Within r2SCAN+rVV10, MgSnN2 (space group P-4m2) is found to have a formation energy from the elements of -0.5 eV per atom.
Within r2SCAN, YBiO4 (space group P2/c) is found to have a lattice thermal conductivity along the a axis at 300 K from the Boltzmann transport equation with r2SCAN of 4.19 W/m·K, a κ_lat,b (300 K, BTE, r2SCAN) of 2.71 W/m·K, a κ_L along c at 300 K (r2SCAN-BTE) of 3.72 W/m·K, a thermal-conductivity-weighted median phonon mean free path at 300 K from r2SCAN BTE calculations of 12.1 nm, a κ_L (avg., isotopically pure, 300 K, r2SCAN-BTE) of 3.56 W/m·K and a 4ph scattering rate Γ_4ph normalised by the total rate for heat-carrying modes at 300 K (BTE with r2SCAN force constants) of 6.6 %.
Within r2SCAN, the Fe3Si (2 1 1) surface (space group Pm-3n) is found to have an E_surf of 2.1 J/m².
MoO3 (space group Pc) was studied in HSE06, where its birefringence Δn (λ = 193 nm, HSE06 bands) equals 0.644 and its index of refraction at λ = 193 nm (HSE06) equals 1.68.
NaLiSn2Br3Cl3 (space group R3) was studied in r2SCAN+rVV10, where its lowest zone-center optical phonon frequency equals 48 1/cm, its max. Gamma-point phonon frequency (incl. LO/TO splitting) equals 292 1/cm and its mean infrared-active phonon frequency equals 80 1/cm.
The (10-12) surface of Mn3Ni2Cu (space group P-3m1) was studied in r2SCAN, where its electron work function equals 4.5 eV.
FeCoB2 (space group Pmc2_1) was studied in r2SCAN, Reuss's bound at 300 K, where its r2SCAN Reuss-averaged bulk modulus at 300 K equals 253.2 GPa.
the In4GaN5 (1 2 1) surface (space group I-4) was studied in r2SCAN (remark: may be polar), where its E_surf equals 2.2 J/m².
Sc17Ti18N36 (space group I-4m2) was studied in r2SCAN, where its bulk elastic modulus equals 246 GPa.
Within r2SCAN+rVV10 with the gap of HSE06, with independent particles, wurtzite MgTe is found to have a film extinction coefficient at 248 nm of 1.78 and a n (film, λ = 248 nm) of 3.71.
Within r2SCAN, the tetragonal Mo5Si3 (1 0 1) surface is found to have an E_surf of 2.4 J/m².
Within HSE06, AgCrOF4 (space group P4/n) is found to have a calculated VBM–CBM gap of 3.4 eV.